r2SCAN gives the Pt_Al defect in Mo3Al (Pm-3n) a Bader charge of Pt of -1.42 e, a magnetic moment of Pt of 0 μB, a relaxation volume of 2.1 Å³ and a shortest Pt-Mo distance of 2.78 Å.
r2SCAN-D4//ωB97X-D3(BJ) gives the gas-phase oxidative addition MoHCp(CO)2 + H2 → MoH3Cp(CO)2 (remark: the same calculation in ωB97M-V missed its lab check on activation energies) a transition-state enthalpy at 298 K (relative to the separated reactants, singlet path, step 2 of 2) of -115.6 kJ/mol.
HSE06 ΔSCF on r2SCAN geometries predicts that an O atom (neighbours Ga at 1.80 Å (which has 4 O), Ga at 1.85 Å (4 O), In at 2.31 Å (6 O)) in amorphous In-Ga-Zn oxide (In:Ga:Zn = 1:4:1) (defect-free, quenched sample 6) (remark: not checked against measurements; a learned potential made the glass) has a core-level O 1s binding-energy shift (relative to its element's mean in the defect-free film) of -0.08 eV.
rev-vdW-DF2 gives a 3-atom W cluster on bare β-Si3N4(0001) (lowest form found, unreacted with the surface) (remark: the same calculation in r2SCAN+rVV10 missed its lab check; the intact adatom is only metastable; the surface is metastable, as it has a lower form) a binding energy per atom against isolated adatoms (positive if bound) of 0.24 eV.
HISS + one-dimensional multiphonon theory with HSE06 coupling predicts that the Mo_Al defect in w-AlN (net spin 2 μB at charge +1 and 1 μB at charge 0) (remark: the spin is unsure; from an extrapolated curve; other routes probably dominate; depends on where the coupling is taken; such values missed their lab check badly, and real capture can be far faster) has a direct multiphonon capture cross-section at 300 K (electron capture at charge +1) of 2.6e-22 cm².
optB88-vdW on rev-vdW-DF2 geometries predicts that an ordered monolayer of the alcohol C12H26O (R-OH → RO* + H*, R = dodecyl, H* on a surface anion) on bare rutile GeO2(110) (4.2 molecules per nm², 3 per cell) (remark: this kind of calculation missed its lab check; sensitive to the slab's thickness; such changes were mostly too negative; protons moved, so the layer isn't quite the equation's product) has a change in work function on coating (the step in the vacuum level, with no band bending) of -2.23 eV.
r2SCAN-D4/SMD//B3LYP-D4 gives aqueous-phase scission of the zirconium–oxygen bond in ZrF3-OZr(OH)3 (a molecular model for ZrO2) by the OH⁻ ion (3 further explicit waters, etchant at 1 mol/L, hydrolysis) (remark: this method missed its lab check; the metal has fewer neighbors than in many solids, so may react far more easily than its film; the metal may hold too few waters; ωB97M-V's barriers on metals are below measured ones; forms with a further bridge, which can be much lower, were left out) a Gibbs energy barrier at 25 °C (largest rise from the reactants or any minimum reached first) of 57.8 kJ/mol and a log10 of the Eyring rate per bond in s⁻¹ (25 °C, 1 mol/L of etchant) of 2.7.
r2SCAN ΔSCF on r2SCAN+rVV10 geometries gives a C atom (in C8H13Pt; bonded to 3 H and C) of the adsorbed product of the step Pt(MeCp)Me3 → Pt(MeCp)Me2* + Me* on clean Al(111) surface (coverage 0.91 per nm²) (remark: not checked against measurements; the product may have lower forms; the hole is probably overscreened in this small cell; a charge-transfer final state, so the main line may lie higher) a core-level C 1s binding-energy shift (relative to C bonded to 3 H and C in gaseous Pt(MeCp)Me3, after adding the adsorbate-free surface's work function) of -1.14 eV and a final-state (screening) part of the C 1s shift (relative to C bonded to 3 H and C in gaseous Pt(MeCp)Me3, after adding the adsorbate-free surface's work function) of -1.35 eV.
HSE06 + transition-state theory with a kT/h prefactor predicts that a Si dangling bond (backed by three Si, a model of the Pb1 centre) near the interface of SiO2 layer on Si(001) (model no. 2) (1.1 Å into the Si from interface 2, total charge 0, reaction: Si• + HF → Si-F + H) (remark: one path at one site in one model; the released atom ends up bonded, not free; an end point may not be fully relaxed; the products have a lower arrangement; not checked against measurements) has a log10 of the zero-point-corrected reverse rate per second (at 125 °C) of -4.0 and a log10 of the zero-point-corrected reverse rate per second (at 400 °C) of 3.1.
r2SCAN gives an O atom (bonded to 2 Ga and 1 Zn; 2.43 Å from the defect) at an O vacancy with one H 2.2 Å away (charge -1; as H on metal; the missing O was bonded to 2 Ga and 1 Zn; the metals nearest to the vacant site are Ga at 1.4 Å, Ga at 1.6 Å, Zn at 2.4 Å, Ga at 2.7 Å and Zn at 3.1 Å) in amorphous ternary oxide containing gallium and zinc in a mole ratio of 5 to 1 (remark: not checked against measurements; a learned potential made the glass; metals trap two of the electrons; without the cell's charged background, about 0.2 eV higher per unit of positive charge; with the core hole its sign may differ) an initial-state O 1s binding-energy shift (relative to its element's mean in the defect-free film) of 0.08 eV and an initial-state O 1s binding-energy shift (relative to the same atom without the defect) of 0.36 eV.
RPBE//r2SCAN+rVV10 predicts that the etch step CCl4(g) → CCl3 (on 2 Mg) + Cl (on 2 Mg), where the CCl3 is held only through its Cl, with no bond from its C to the surface (CCl4 breaking its C-Cl bond) on bare MgO(100) (1.41 nm² cell) (remark: not checked against measurements; the saddle may be that of another motion) has an activation barrier (from the adsorbed state) of 1.52 eV, a transition-state energy (relative to the separated reactants) of 1.78 eV and an overall barrier (largest rise from any state to a later one) of 1.78 eV.
RPBE//rev-vdW-DF2 gives the reaction Ir(EtCp)(chd)* → Ir(EtCp)* + chd* on Ir(111) precovered with 3.7 NH per nm² (1.61 nm² cell, chd: 1,3-cyclohexadiene) (remark: the layer has a lower arrangement that the search missed; the search may have missed a lower arrangement of the layer; DFT didn't follow the whole path; the reactant is unbound in this method, so this means little) an activation barrier from the adsorbed reactant of 1.76 eV.
LDA + Landauer transport gives the fcc Cu Σ3(112)[1-10] symmetric tilt GB with Mo solute (substituting for Cu, 1.6 solute atoms per nm²) (remark: the same calculation in r2SCAN missed its lab check on pure metals' clean boundaries; what a magnetic solute adds depends strongly on the functional; the functionals differ on the solute's moment; may not be converged; its magnetic state is unsure) a specific resistance of one spin channel alone (spin up) of 1.31 fΩ m² and a specific resistance of one spin channel alone (spin down) of 1.31 fΩ m².
r2SCAN molecular dynamics predicts that the recoil ejection of O from the surface of amorphous Al2O3 (bare surface) (kick along the outward normal to the O atom, which has 3 O-Al bonds to the surface and lies 0.71 Å below the highest atom, 1.11 nm² cell at 0 K, one trajectory after a recoil of 12.44 eV) (remark: a learned potential made the glass) has a greatest force pulling the O back of 6.27 eV/Å, a rise of the O at the greatest force of 1.07 Å, an angle of its flight from the normal (as the O comes clear) of 29 degrees, a kinetic energy of its lateral motion (as the O comes clear) of 0.39 eV, a kinetic energy of the slab (as the O comes clear) of 1.20 eV and a largest displacement in the slab (as the O comes clear) of 0.83 Å.
RPBE predicts that Ar on Al's site near Al on Cu's site in CuAl2 (I4/mcm) (remark: not checked against measurements) has a formation energy relative to that of off-center Ar on Cu's site of -1.43 eV.
PBEsol ΔSCF on r2SCAN+rVV10 geometries gives a Cl atom (in Cl3Hf; bonded to Hf; Cl-Hf 2.30 Å) of the adsorbed product of the step S-H* + HfCl4 → S-HfCl3* + HCl on Ge(100)-2×1 surface saturated with H–Ge–Ge–SH dimers, all oriented the same way within a row (coverage 0.78 per nm²) (remark: its lab check passed, but had no case like this; the product may have lower forms) a core-level Cl 2p3/2 binding energy (from the vacuum level of the adsorbate-free surface, calibrated to one measured line) of 204.32 eV.
r2SCAN+rVV10//rev-vdW-DF2 predicts that the reaction Hf(cyclo[C(CH2)CHCHCHCH])(MeCp)* → Hf(MeCp)* + cyclo[C(CH2)CHCHCHCH]* on Hf/N-terminated HfN(100) (remark: this method puts whole depositions too far uphill; an adsorbate's ring lies on the surface, and has nearly left its metal) has a reaction energy (each species adsorbed separately) of 0.69 eV.
transition-state theory on RPBE with PBEsol's prefactor gives a single Cl adatom on W(211) (remark: the same calculation in r2SCAN+rVV10 missed its lab check on barriers) a rate per path of hopping in the second easiest direction (25 °C) of 7.4e-06 s⁻¹, a rate per path of hopping in the second easiest direction (100 °C) of 0.028 s⁻¹, a rate per path of hopping in the second easiest direction (250 °C) of 340 s⁻¹ and a rate per path of hopping in the second easiest direction (400 °C) of 62000 s⁻¹.
HSE06 on r2SCAN geometries gives an O atom (bonded to 3 Ga; 3.48 Å from the defect) at an O vacancy (charge 0; the missing O was bonded to 3 Ga; nearest metals Ga at 1.4 Å, Ga at 1.9 Å, Ga at 2.7 Å, Zn at 3.2 Å and Ga at 3.5 Å) in amorphous ternary oxide containing gallium and zinc in a mole ratio of 2 to 1 (remark: such values missed their lab check; a learned potential made the glass; the sign means little, as η is near 1) a quadrupole coupling C_Q of ¹⁷O of 5.37 MHz.
PBE0-D3(BJ)//ωB97X-D3(BJ) gives the homogeneous gas-phase protolytic reaction between GaF2I and HI producing GaFI2 and HF a reaction enthalpy at 298 K of -50.9 kJ/mol.
ωB97X-D3(BJ) gives the reactant complex of the gas-phase protolysis MoBr4 + N2H4 → Mo(NH2NH)Br3 + HBr (triplet) an entropy at 298 K and 1 bar relative to the separated reactants of -156.6 J/(mol K), a total Hirshfeld charge on the first reactant's atoms of -0.19 e and a net spin population on the first reactant's atoms of 1.97.
PBEsol ΔSCF on r2SCAN+rVV10 geometries predicts that a C atom (in C2H4Ga; bonded to 2 H, C and Ga; one of 2 alike) of the adsorbed product of the step O-GaEt2* → O-Ga(CH2CH2)* + C2H6 (earlier: GaEt3 binds at O-H and loses Et as C2H6) on α-cristobalite SiO2 (101) with silanol number αOH = 4.9 nm⁻² (single silanols) (coverage 0.61 per nm²) (remark: its lab check passed, but had no case like this; the product may have lower forms) has a core-level C 1s binding energy (from the vacuum level of the adsorbate-free surface, calibrated to one measured line) of 289.12 eV.
PBEsol on HSE06 geometries gives interstitial H (charge 0; spin moment 1 μB; 1.4 Å into the amorphous SiO2 from the Si/SiO2 interface at the channel's upper face; nearest its centre are H at 0.0 Å, Si at 1.5 Å and O at 2.5 Å) in a stack of HfO2/SiO2/(001) Si heterostructure (remark: atoms' shifts narrowly missed their lab check; one small model of the interface) an initial-state Si 2p binding-energy shift caused by the defect (one atom 1.5 Å from the defect's centre) of -0.16 eV, an initial-state O 1s binding-energy shift caused by the defect (mean over 2 atoms 2.5 Å from the defect's centre) of -0.01 eV, an initial-state Si 2p binding-energy shift caused by the defect (one atom 3.0 Å from the defect's centre) of -0.05 eV, an initial-state Si 2p binding-energy shift caused by the defect (one atom 3.1 Å from the defect's centre) of 0.06 eV, an initial-state O 1s binding-energy shift caused by the defect (one atom 3.2 Å from the defect's centre) of 0.01 eV and an initial-state Si 2p binding-energy shift caused by the defect (one atom 3.5 Å from the defect's centre) of 0.01 eV.
rev-vdW-DF2 predicts that the N in-diffusion saddle point for the Si termination of TaSi2(10-12) (the most weakly bound atom of an adsorbed layer of 4.9 N atoms/nm² (5 per cell), with the others left on the surface, between its most stable site on the surface and that up to 2.15 Å deep) has a height of N above the clean surface's top atoms of -0.04 Å, a distance from N to the nearest Si of 1.74 Å, a distance from N to the nearest Ta of 1.88 Å, a distance from N to the nearest other N of the layer of 2.60 Å and a Bader charge of N of -1.46 e.